First-principles data

crystal; system; theory; ¹⁷O A_iso [MHz]; A_dip(¹⁷O) (A∥ = A_iso + 2A_dip) [MHz]; e²qQ/h for ¹⁷O [MHz]; EFG asymmetry parameter η; Voronoi atomic spin population ρ [electrons]; s-projected spin magnetization within the atom's PAW sphere [electrons]
quartz-type germanium dioxide; nitrogen–aluminum defect pair (N_O–Al_Ge), charge +1, spin 1/2, about C1 symmetry, nucleus: O with 2 Ge at 1.72 to 1.75 Å, 3.0 Å from the atom with the most spin; HSE06; -3.85; -2.49; -8.15; 0.45; 0.013; 0.001